Computed values

1. BaAlSn3 (space group I4mm): r2SCAN NN Al–Sn separation 2.76 Å, NN Ba–Al separation 3.69 Å
2. RbNa2AgO2 (space group Pnnm, No. 58): r2SCAN NN Ag–O separation 2.02 Å, NN Na–O separation 2.25 Å, NN Rb–O separation 2.97 Å
3. Ni2RhSe2 (space group P-1): r2SCAN NN Ni–Se separation 2.29 Å, NN Rh–Se separation 2.43 Å
4. V4Ni15Cu (space group P4/mmm, No. 123): r2SCAN NN V–Ni separation 2.39 Å, closest Ni–Ni contact distance 2.46 Å, NN Ni–Cu separation 2.49 Å
5. TlMnNpCl6 (space group P-31c, No. 163): r2SCAN+U+rVV10 NN Mn–Cl separation 2.55 Å, NN Np–Cl separation 2.74 Å, NN Tl–Cl separation 3.15 Å
6. Ta2WSe6 (space group C2/m, No. 12): r2SCAN+rVV10 NN Ta–Se separation 2.48 Å, NN W–Se separation 2.59 Å
7. MnHPO3 (space group P21/c): r2SCAN+U NN H–P separation 1.40 Å, NN P–O separation 1.51 Å, NN Mn–O separation 2.07 Å
8. NpSn2S4 (space group Cmmm): r2SCAN+rVV10 NN Np–S separation 2.70 Å, NN Sn–S separation 2.88 Å
9. PbSeBr6 (space group R-3, No. 148): r2SCAN+rVV10 NN Se–Br separation 2.59 Å, NN Pb–Br separation 3.03 Å
10. Ca2Pd3Sb4 (space group I4/mmm, No. 139): r2SCAN NN Pd–Sb separation 2.60 Å, NN Ca–Pd separation 3.24 Å, NN Ca–Sb separation 3.27 Å
11. Fe4NiRh3 (space group I4/mmm, No. 139): r2SCAN NN Fe–Ni separation 2.56 Å, NN Fe–Rh separation 2.56 Å
12. SbP2O7 (space group P2_1, No. 4): r2SCAN NN P–O separation 1.52 Å, NN Sb–O separation 2.09 Å